Computed values

Compound	System	Theory	Remark	Result
underdense amorphous InGaZnO4 of density 5.53 g/cm³	O atom (bonded to 2 In and 2 Ga; 2.98 Å from the defect) at interstitial H (charge +1; as a hydroxyl; nearest metals Ga at 2.4 Å, Ga at 2.5 Å, In at 2.7 Å, Ga at 2.8 Å and In at 3.5 Å)	DFT-r2SCAN	such values missed their lab check; a learned potential made the glass	¹⁷O quadrupolar coupling constant C_Q -3.02 MHz; quadrupolar asymmetry 0.39
amorphous SiO2 with 4.1 OH/nm²	reaction O-H* + SiPh(OMe)3 → O-Si(OMe)3* + C6H6 (first ligand exchange), periodic surface cell, 1.45 nm²	RPBE//r2SCAN+rVV10	not checked against measurements; one patch of a glass that a learned potential made	binding energy before reaction (negative if bound) 0.25 eV; E_rxn (separated products vs. separated reactants) -1.32 eV; energy change from the separated reactants to the separated products, at the energetically preferred site found -1.26 eV; reaction energy excluding product desorption (separated reactants to adsorbed products) -0.65 eV; E_des (product) -0.67 eV